{"formula": "Ba2Zn2SbAsF2", "sg": "P4mm", "xc": "r²SCAN", "mean phonon frequency (Ba) [cm-1]": 96, "mean phonon frequency (Zn) [cm-1]": 117, "mean phonon frequency (Sb) [cm-1]": 111, "mean phonon frequency (As) [cm-1]": 131, "mean phonon frequency (F) [cm-1]": 222}